With DFT (r2SCAN), we obtain for Mn2PtO6 (space group P42/mnm) a max. atomic moment of 2.39 μ_B, a saturation magnetisation μ_0M_s of 0.00 T and an energy of the lowest non-ferromagnetic order relative to the ferromagnetic state of -61 meV per magnetic atom. With r²SCAN+rVV10, we obtain for monoclinic TcMoBr7 (space group Cm, No. 8) a max. atomic moment of 1.69 μ_B and a saturation magnetisation μ_0M_s of 0.00 T.